## amorphous 2:3:1 indium-gallium-zinc oxide, O atom (bonded to 2 Ga and 2 Zn; to 2 Ga and 1 Zn without the defect; 2.54 Å from the defect) at interstitial H (charge -1; as H on metal; nearest metals Ga at 1.5 Å, Ga at 2.5 Å, Ga at 2.7 Å, In at 2.9 Å and In at 3.2 Å)
DFT-r2SCAN results
remark: such values missed their lab check; a learned potential made the glass; usually not the lowest form at this charge
¹⁷O QCC (C_Q): -4.49 MHz
quadrupole asymmetry parameter η: 0.09

## α-cristobalite SiO₂(101) with 4.9 single Si-OH groups per nm², etch step (*O)2SiF2 + HF(g) + NH3(g) → (*O)SiF3 + *OH + NH3(g) (HF breaking the Si-O back bond, with NH3 as the proton's relay; once the site has reacted with 1 HF), 1.63 nm^2 surface supercell
ωB97M-V//r2SCAN+rVV10 results
remark: r2SCAN+rVV10 missed its lab check on barriers; a higher saddle may lie on the way
energy barrier from the adsorbed state: 0.59 eV
transition-state energy relative to the separated reactants: -0.87 eV
energy barrier of the back reaction from an intermediate: 0.52 eV
overall barrier including desorption (largest rise from any state to a later one): 1.11 eV

## Al(iPr-amd)(CH₃)₂* -> Al(CH₃)₂* + iPr-amd* on the Al-terminated (101̄1) surface of Ni₂Al₃, iPr-amd: N,N'-diisopropylacetamidinate
harmonic transition-state theory on RPBE//rev-vdW-DF2 results
remark: the saddle has no imaginary mode on a rigid slab; the barrier may be far too high, as the path may not begin at the reactant's lowest pose; the saddle is mainly another motion than the bond's breaking; the reactant is unbound in this method, so this means little
log10 of the rate constant of the forward reaction in s⁻¹ at 200 °C: 10.8
log10 of the rate constant of the forward reaction in s⁻¹ at 300 °C: 11.3
log10 of the rate constant of the forward reaction in s⁻¹ at 400 °C: 11.7

## amorphous HfO2 with 6.7 OH per nm², band of the symmetric Hf-O stretch of OH bonded to two Hf (2 modes per cell) at the reacting site after the step O-H* + HfCl4 → O-HfCl3* + HCl, 1.2 nm² cell
DFT-PBEsol results
remark: not checked against measurements; one small patch, and a learned potential made the glass; the product may have lower forms; less sure, as it couples to atoms that were held; rough, from few k-points
IR intensity per cell summed over both in-plane directions: 65 km/mol

## fully H-covered 4H-SiC(0001̄) (one adatom on each surface C site), O atom (in HO2; bonded to H and O) of reacted O2 (turned into HO2 (with H from the slab, on C)), θ = 1.02 nm⁻²
r2SCAN+rVV10 results
remark: other products may be lower
bond length d(O-H): 0.97 Å
O-O bond distance: 1.51 Å
vertical distance above the highest heavy atom of the adsorbate-free surface: 2.2 Å

## thermal ALD of IrSi on Si-terminated IrSi(011) (axes b < a < c) from Ir(C2H4)2Cp, then SiHCl3, then H2, doses: 10 Pa for 2 s then 100 Pa for 10 s then 100 Pa for 10 s, with 5 s purges
a mean-field microkinetic model on optB88-vdW//rev-vdW-DF2 (worse than guessing on published processes) results
remark: this model missed its lab check; growth from the precursor alone may be false; the model has no sink for the precursor's carbon, so any that stays limits growth; no growth of IrSi; that may be false, as this functional puts deposition too far uphill
net number of Ir atoms deposited per unit area per cycle at 200 °C: 0.00 atoms/nm²
net number of Si atoms deposited per unit area per cycle at 200 °C: 0.011 atoms/nm²

## amorphous indium gallium oxide with an atomic In:Ga ratio of 2:1, O atom (bonded to 2 In and 2 Ga at 1.89 to 2.31 Å), quenched sample no. 6, free of defects
DFT-r2SCAN results
remark: such values missed their lab check; a learned potential made the glass
¹⁷O QCC (C_Q): 2.42 MHz
quadrupole asymmetry parameter η: 0.13

## α-molybdic anhydride, Wᵢ
r2SCAN+rVV10 with HSE06 band edges results
remark: a lower state may be missing; an unsure finite-size correction; a charge may not be stable; such peaks were too low in GaN
luminescence peak if a centre of charge +4 captures a hole radiatively: 1.22 eV